DFT results

r²SCAN+rVV10 with HSE06 band edges predicts that silica(100) (P4₁2₁2)/rhombohedral Ba₂BiSbO₆(11-20) has a VBO (SiO₂ − Ba₂BiSbO₆) of -2.84 eV and a CBO (SiO₂ − Ba₂BiSbO₆) of 2.01 eV.

a dielectric-dependent hybrid+SOC predicts that BaTi0.75Ge0.25O3/PbSn0.5Ti0.5O3 on PbSn0.5Ti0.5O3(001) (remark: this method failed a lab check: barrier for electrons) has a CBO (PbSn₀.₅Ti₀.₅O₃ − BaTi₀.₇₅Ge₀.₂₅O₃) of 0.663 eV.

r²SCAN+rVV10 with HSE06 band edges gives Fm-3m Li2O(111) on R-3m GeSb2Te4(0001) a VBO (Li₂O − GeSb₂Te₄) of -0.85 eV.

dielectric-dependent PBE0 gives an amorphous Sc₂Zr₂O₇ gate dielectric on tungsten diselenide monolayer (remark: a learned potential made the glass; this method failed its lab check) a computed Eg of the dielectric of 5.797 eV.

r²SCAN+rVV10 with HSE06 band edges predicts that rhombohedral thorium(IV) nitride (0001)/tetragonal tellurium dioxide (110) has a VBO (Th₃N₄ − TeO₂) of 1.80 eV and a CBO (Th₃N₄ − TeO₂) of -0.09 eV.

r²SCAN+rVV10 with HSE06 band edges predicts that CuPd(110) on Ca-ended calcium stannate (010) has an n-type Schottky barrier height of 1.10 eV.

r²SCAN+rVV10 gives a tetragonal titanium diantimonide (101)/hexagonal lithium nitride (10-10) stack a shortest interatomic distance across the interface of 2.16 angstrom and an interface dipole Δ of 1.92 eV.

r²SCAN gives V3B2 on GaN(10-10) a γ_int of 2.13 J/m².

r²SCAN with HSE06 band edges gives the H-terminated diamond(001)/scandium monosilicide interface (remark: this method failed its lab check) an n-type Schottky barrier height of 3.85 eV and a p-type Schottky barrier height of 1.45 eV.

HSE06+SOC gives the junction between InₓGa₁₋ₓAs (x = 0.0625) and AlₓGa₁₋ₓAs (x = 0.625) grown on GaAs(001) a CBO (Al₀.₆₂₅Ga₀.₃₇₅As − In₀.₀₆₂₅Ga₀.₉₃₇₅As) of 0.376 eV, a VBO (In₀.₀₆₂₅Ga₀.₉₃₇₅As − Al₀.₆₂₅Ga₀.₃₇₅As) of 0.387 eV, a computed energy gap of In₀.₀₆₂₅Ga₀.₉₃₇₅As of 1.191 eV and a computed energy gap of Al₀.₆₂₅Ga₀.₃₇₅As of 1.955 eV.

r²SCAN predicts that In in place of Si at the interface of ScSi(010) on Si(001) (1.69×10¹⁴ per cm²) (remark: a nearly equal site gives another shift; the reference site may not be converged; a lone dopant may differ; an idealized interface; this method failed its lab check) has a dopant segregation energy (interface minus Si bulk) of -0.95 eV, a bulk-to-interface segregation energy ΔE_seg (ScSi bulk reference) of -0.83 eV and a transfer energy from bulk Si to bulk ScSi of -0.12 eV.

HSE06+SOC predicts that Zn0.375Cd0.625Se/MgSe0.9375Te0.0625 on InP(001) has a CBO (MgSe₀.₉₃₇₅Te₀.₀₆₂₅ − Zn₀.₃₇₅Cd₀.₆₂₅Se) of 1.032 eV, a VBO (Zn₀.₃₇₅Cd₀.₆₂₅Se − MgSe₀.₉₃₇₅Te₀.₀₆₂₅) of 0.533 eV, a computed energy gap of Zn₀.₃₇₅Cd₀.₆₂₅Se of 1.618 eV and a computed energy gap of MgSe₀.₉₃₇₅Te₀.₀₆₂₅ of 3.183 eV.

r²SCAN+rVV10 predicts that a tetragonal indium(101)/trigonal barium zincate (10-10) stack has a shortest interatomic distance across the interface of 2.23 angstrom and an interface dipole Δ of 0.48 eV.

a dielectric-dependent hybrid+SOC predicts that K0.5Na0.5TaO3/BiGa0.5Sc0.5O3 on SrTiO3(001) (remark: this method failed a lab check: barrier for electrons) has a CBO (BiGa₀.₅Sc₀.₅O₃ − K₀.₅Na₀.₅TaO₃) of 0.296 eV.

r²SCAN gives the InAlAs₂(001)/Pd₂Ge interface a γ_int of 0.95 J/m².

r²SCAN+rVV10 predicts that a rhombohedral bismuth selenide (0001)/rhombohedral gallium fluoride (01-12) stack has a work of separation per unit area of 0.22 J/m², a shortest interatomic distance across the interface of 2.91 angstrom and an interface dipole Δ of -0.39 eV.

r²SCAN+rVV10 predicts that a cubic tin telluride (100)/tetragonal zirconium silicate (110) stack has a work of separation per unit area of 0.31 J/m², a shortest interatomic distance across the interface of 2.79 angstrom and an interface dipole Δ of 0.04 eV.

r²SCAN+rVV10 predicts that a monoclinic Pd₅B₂(100)/cubic HoRh(110) stack has a work of separation per unit area of 3.24 J/m², a shortest interatomic distance across the interface of 2.54 angstrom and a work function of Pd₅B₂ minus that of HoRh of 0.63 eV.

r²SCAN+rVV10 predicts that a rhombohedral NaRhO₂(10-14)/tetragonal silver indium telluride (001) stack has a work of separation per unit area of 0.95 J/m², a shortest interatomic distance across the interface of 2.25 angstrom and an interface dipole Δ of -1.76 eV.

r²SCAN predicts that PtGe on diamond(111) has a γ_int of 3.99 J/m².

r²SCAN+rVV10 predicts that platinum(111) on rhenium diboride (11−20) has an interface separation energy of 4.99 J/m², an interfacial work of adhesion (bounded above by 2γ of the metal) of 4.20 J/m², a contact angle θ of 0 degrees and an interface spacing of 1.85 angstrom.

r²SCAN+rVV10 with HSE06 band edges gives Fm-3m Cu(110) on Fm-3m HfO2(110) (remark: this method failed a lab check: a barrier's change between two metals on one substrate) an n-type Schottky barrier height of 1.71 eV and a p-type Schottky barrier height of 3.72 eV.

r²SCAN gives the gallium nitride (0001)/Sc₃Si₅ interface a γ_int of -0.37 J/m².

r²SCAN+rVV10 predicts that a cubic dirhodium phosphide (100)/tetragonal BST50(110) [perovskite (100)] stack has a shortest interatomic distance across the interface of 2.10 angstrom and an interface dipole Δ of -0.21 eV.

r²SCAN+rVV10 gives F-43m CdS(110) on I-42d ZnSnAs2(110) a work of separation per unit interface area of 1.31 J/m², a shortest interatomic distance across the interface of 2.35 angstrom and an interface dipole Δ of 0.14 eV.

r²SCAN+rVV10 predicts that a rhombohedral titanium(III) oxide (0001)/indium monoselenide (0001) (P6₃/mmc) stack has a shortest interatomic distance across the interface of 2.56 angstrom and an interface dipole Δ of 0.21 eV.

r²SCAN gives the N-terminated diamond(001)/Nb₂AlC interface a γ_int of 1.26 J/m².

r²SCAN+rVV10 gives epitaxial HfO2 on Si(001), with 4 added O atoms (remark: carriers leaked into the film; not checked against measurements) a high-frequency relative permittivity ε∞ of the film normal to the interface of 4.52.

r²SCAN predicts that crystalline MoV in contact with amorphous hafnium silicate, with 2 interfacial O atoms per nm² (remark: a learned potential made the glass; this method failed its lab check) has an effective work function (EWF) of 4.217 eV.

r²SCAN+rVV10 gives tungsten(110) on N-ended Ti₃AlN(001) an interface separation energy of 3.96 J/m², an interfacial work of adhesion (bounded above by 2γ of the metal) of 3.96 J/m², a contact angle θ of 89 degrees and an interface spacing of 2.18 angstrom.

r²SCAN+rVV10 predicts that a tetragonal HfSiS(001)/rhombohedral zinc metagermanate (0001) stack has a shortest interatomic distance across the interface of 2.51 angstrom and an interface dipole Δ of -0.69 eV.

r²SCAN+rVV10 predicts that Im-3m W(111) on Cmc21 WP2(111) has a work of separation per unit area of 4.11 J/m², a shortest interatomic distance across the interface of 2.31 angstrom and a work function of W minus that of WP₂ of -0.34 eV.